Task: estimate the r2SCAN result for trigonal Hg2ZnSb2 (P3m1, no. 156) (-1% biaxial strain in the (0001) plane).
Answer: lattice constant a 4.339 Å, lattice constant c 7.929 Å, density 9.119 g/cm³, mean distance to the nearest neighbour 2.860 Å, shortest distance from Sb to its first shell of neighbours 2.750 Å and longest distance from Sb to its first shell of neighbours 3.137 Å